Calculated properties

[DFT (PBEsol)] bare Cu(111) surface, band of the Mo-Cl stretch of Cl bonded to Mo (one mode per cell) at the reacting site after the step MoO2Cl2 → MoO2Cl* + Cl*, simulation cell of 0.9 nm² (remark: such values missed their lab check in r2SCAN+rVV10; the product may have lower forms): harm. freq. = 421 cm⁻¹
[HSE06 on r2SCAN+rVV10 geometries] bilayer of GaSe-type GaInSe2 (Se-In-Ga-Se from the bottom) on SnSe2 in AbC BccB stacking, atomic planes listed from the bottom, A/B/C for anions, layers strained to share one in-plane unit cell (remark: not checked against measurements): valence-band maximum (VBM) energy referenced to the upper vacuum level, at a fraction 0.25 of the path from Γ to K = -6.161 eV, VBM weight on layer 1 from the bottom = 22 %, VBM weight on layer 2 from the bottom = 78 %, conduction band edge at M with respect to the vacuum level above the slab = -4.829 eV, layer 1 character of the conduction-band minimum (bottom layer = 1) = 98 %, layer 2 character of the conduction-band minimum (bottom layer = 1) = 2 %
[CCSD(T)//ωB97X-D3(BJ)] metathesis reaction InF3 + SiH2I2 → InF2I + SiH2FI in the gas phase (remark: not checked against measurements): H(products) − H(reactants) at 298 K = -152.3 kJ mol⁻¹
[DFT (r2SCAN)] GaN, P–vacancy complex (P_N–V_N), charge -1, Cs symmetry, local vibrational mode: the highest of 3, mainly a stretch of Ga-P, in a phonon gap: kinetic energy distribution (KED) fraction for the P atom in the defect = 0.73, kinetic energy distribution (KED) fraction for one gallium atom 2.22 Å from the defect's phosphorus = 0.18, kinetic energy distribution (KED) fraction for one gallium atom 2.29 Å from the defect's phosphorus = 0.02, polar angle θ of the displacement relative to c (defect P) = 59 degrees